DFT results

| crystal | method | remark | result |
|---|---|---|---|
| barium zinc oxysulfide (011) (Cmcm) with a barium chloride (001) (Pnma) overlayer | r2SCAN+rVV10 with HSE06 band edges | - | valence band step from BaZnOS to BaCl2 -2.09 eV; conduction band step from BaZnOS to BaCl2 0.781 eV |
| copper indium diselenide (110) (I-42d) with a sodium chloride (100) (Fm-3m) overlayer | r2SCAN+rVV10 with HSE06 band edges | - | valence band step from CuInSe2 to NaCl -3.37 eV; conduction band step from CuInSe2 to NaCl 2.57 eV |
| gold(100) (Fm-3m) on a magnesium antimonate (100) (P42/mnm) substrate | r2SCAN+rVV10 with HSE06 band edges | this method failed a lab check: a barrier's change between two metals on one substrate | n-SBH 0.264 eV; p-SBH 3.01 eV |
| film of nickel monoaluminide (111) (Pm-3m) on strontium metaantimonate (10-11) (P-31m) | r2SCAN+rVV10 | this method failed a lab check: work of separation | W_sep 2.34 J/m^2 |
| film of magnesium bromide (0001) (P-3m1) on digallium pentatelluride (100) (I4/m) | r2SCAN+rVV10 | - | W_sep 0.142 J/m^2; minimum distance across the interface d_min 3.83 angstrom; interface dipole -0.0711 eV |
| beryllium telluride (110) (F-43m) with a strontium fluoride (110) (Fm-3m) overlayer | r2SCAN+rVV10 with HSE06 band edges | - | valence band step from BeTe to SrF2 -6.65 eV; conduction band step from BeTe to SrF2 0.0365 eV |
| iron(110) (Im-3m) on a magnesium orthogermanate (110) (Fd-3m) substrate | r2SCAN+rVV10 with HSE06 band edges | this method failed a lab check: a barrier's change between two metals on one substrate | n-SBH 1.46 eV; p-SBH 3.79 eV |
| D019 Ni3In | GGA-PBEsol | the magnetic order is undecided | net spin moment 0.13 μB/atom |